With DFT (PBEsol), we obtain for the (10-10) facet of GaAl2B3N6 (space group P31m) (slab thickness = 12.8 Å) an electron affinity χ of 2.48 eV.
Calculations on TaRhCoZn (space group I-4m2) with r2SCAN-L yield a DOS near EF (about ±0.2 eV) of 0.361 states/eV per atom and a mean Fermi speed of 5.205 10⁵ m/s.
Calculations on AuAg7Ge2Sb (space group Cm) with HSE06 hybrid DFT yield a V/N of 18.4 Å3/atom.
Calculations on Al5Ag (space group P3m1) with r2SCAN meta-GGA yield a lattice parameter a of 2.857 Å and a lattice constant c of 27.48 Å.
With HSE12s, we obtain for the (11-20) facet of SnAlTi4C2 (space group P-6m2) (slab thickness = 6.2 Å) an electron work function of 3.53 eV.
With r2SCAN meta-GGA, we obtain for Hf(V) (site 2 of 2) in MoWV2Si8 (space group P2/m) (on 1 of 4 sublattice sites) a lattice parameter a of 6.388 Å, a cell length b of 3.193 Å, a lattice constant c of 8.510 Å, an average bond length at the dopant site (10 nearest neighbors) of 2.681 Å and a relative change in volume per atom of 3.203 %.
With HSE06 hybrid DFT, we obtain for the (10-10) facet of Bi2BaLi4 (space group R-3m) (slab thickness = 5.6 Å) (remark: doubtful: the cells may differ in a second way, such as a distortion that only some of them made, so their differences needn't come from the stated change) an ionisation energy of 3.30 eV.
Calculations on the (11-20) surface of MgScAu2Si2 (space group P-6m2) (6.3 Å film) with PET-OMat-S (machine-learned potential) yield a surface energy of 1.22 J m-2.
With r2SCAN meta-GGA, we obtain for neutral V(Pd) (site 4 of 5) in Au3Pd12Sb (space group P4/mmm) (cell size N_atoms = 32) an average outward displacement of the defect's nearest neighbors of -0.039 Å and a maximum host-atom displacement of 0.079 Å.
With AM05, we obtain for Sn(Pd) in Pd2Ta (space group Immm) (on 1 of 18 sublattice sites) (remark: doubtful: it includes the strain energy of another functional's geometry) a substitutional energy of 0.47 eV.
Calculations on the (101) facet of AgSr2 (space group I4/mcm) (slab thickness = 15.8 Å) with r2SCAN meta-GGA yield a surface energy of 0.44 J m-2.
Calculations on Pt3Fe3V2 (space group C222) with optB88-vdW (remark: doubtful: it includes the strain energy of another functional's geometry) yield a mixing enthalpy with respect to I4/mmm VPt3 and I4/mmm VFe3 of -98.86 meV/atom.
Calculations on a neutral Zn vacancy (site 3 of 7) in Zn7S4Te3 (space group R3m) (42-atom cell) with r2SCAN meta-GGA (remark: doubtful: the moment doesn't fit the electron count, so bands are partly filled on this k-mesh) yield a net spin magnetisation per cell of 0.750 μ_B and a maximum local spin moment of 0.157 μ_B.
With HSE12s, we obtain for Heusler AlCo2Zr a DOS near EF (about ±0.2 eV) of 0.329 states/eV per atom, a spin polarisation of the electronic states near the Fermi level of -26.14 % and a maximum local spin moment of 1.793 μ_B.
With PET-OMat-S (machine-learned potential), we obtain for AgYTeS (space group Cmm2) a B0 of 49 GPa.
Calculations on Hf substituting for Nb in Y2NbIr3 (space group P63/mmc) (1 in 6) with r2SCAN meta-GGA yield a lattice parameter a of 5.624 Å, a lattice constant c of 8.247 Å, an average bond length at the dopant site (6 nearest neighbors) of 2.703 Å and a relative change in volume per atom of 0.478 %.